Task: estimate the HSE06 on r2SCAN geometries result for an O atom (bonded to 1 In, 1 Ga and 1 Zn; 3.12 Å from the defect) at an O vacancy (charge +2; the missing O was bonded to 1 In, 1 Ga and 1 Zn; nearest metals In at 2.6 Å, Zn at 2.7 Å, Zn at 2.8 Å, Ga at 2.9 Å and In at 3.1 Å) in amorphous InGaZnO4 (cooled at 270 K/ps) (remark: such values missed their lab check; a learned potential made the glass; includes a lasting rearrangement of the glass).
Answer: C_Q (e²qQ/h) of ¹⁷O 5.25 MHz